Calculated properties

[DFT (LDA)] Ga4AlN4Sb (R3m) (remark: doubtful: it includes the strain energy of another functional's geometry): heat of formation = -0.67 eV/atom